First-principles data

formula; space group; case; method; magnetization M [μB/atom]
hexagonal ordered CrP0.5As0.5; P-6m2; under 4.5 GPa; DFT-PBE; 1.00